Calculations on the band of the Mo-N stretch of N bonded to two C and Mo (one mode per cell) at the reacting site after the step O-H* + Mo(NtBu)2(NMe2)2 → O-Mo(NtBu)2(NMe2)* + HNMe2 on hydroxylated α-cristobalite SiO2(101) (single silanols, 4.9 OH/nm²) (in-plane cell area of 1.6 nm²) with PBEsol (remark: not checked against measurements; the product may have lower forms; rough, from few k-points) yield an infrared intensity per cell, sum of the two in-plane polarizations of 26 km/mol.

With rev-vdW-DF2, we obtain for the band of the antisymmetric C-H stretch of CH3 bonded to N (the highest in wavenumber of 3 such; 5 modes per cell) at the reacting site after the step N-H* + Hf(NMe2)4 → N-Hf(NMe2)3* + HNMe2 on β-Si3N4(10-10) with 4.5 NH2/nm² and 4.5 NH/nm² (in-plane cell area of 1.3 nm²) (remark: not checked against measurements; the product may have lower forms) an I_IR per cell (E ⊥ surface) of 19 km/mol.